Simulation summary

DFT (LDA) predicts that PbSn3S4 (R-3m) has a volume of 23.6 Å³/atom.
DFT (PBEsol) gives TaNbO₅ (P2/m, monoclinic) a volume of 13.8 Å³/atom.